Task: estimate the PBEsol result for AlIn6N7 (No. 119) (remark: doubtful: two programs disagree under PBEsol).
Answer: ΔE_f -0.17 eV/atom

Task: estimate the PBEsol result for Al4P2AsSb (No. 38).
Answer: reciprocal of the direction-averaged inverse hole effective mass 0.259 m_e, arithmetic mean of the Voigt and Reuss shear moduli 38.96 GPa, polycrystalline Young's modulus (Hill) 99.12 GPa, Poisson's ratio ν_H in the Hill approximation 0.272 and empirical Vickers hardness estimate 5.883 GPa

As measured, unstrained ZnTiO3 (R-3) has a band gap of 3.1 eV.
Task: estimate the DD-RSH-CAM result for zinc metatitanate (No. 36) (uniaxial strain ∥ [010]: +3%, transverse dimensions constant).
Answer: calculated lowest direct band-gap energy E_dir 5.314 eV

Task: estimate the HSE06 result for GaAl3InCuO8 (No. 160) (-1.5% equibiaxial strain in (0001), other strain components zero).
Answer: average nearest-neighbour interatomic distance 1.914 Å, shortest O nearest-neighbour distance 1.875 Å and distance from oxygen to the furthest atom in its first coordination sphere 2.024 Å

Task: estimate the MACE-MPA-0 (machine-learned potential) result for InAgPdCo (No. 47).
Answer: lowest zone-center optical phonon frequency (negative if imaginary) 73.52 cm-1

Task: estimate the PBEsol result for AuK5Sb2 (No. 166) (remark: without LO-TO splitting).
Answer: top zone-centre optical mode 171 cm-1

Q: What does r²SCAN give for Zn2PdPt3Y2 (No. 156)?
A: The electronic DOS in a window of about ±0.2 eV centered on the Fermi energy is 0.367 states/eV per atom.

Task: estimate the PET-OMAD-S (machine-learned potential) result for CuKH2 (No. 12).
Answer: cell volume per atom 15.3 A^3/atom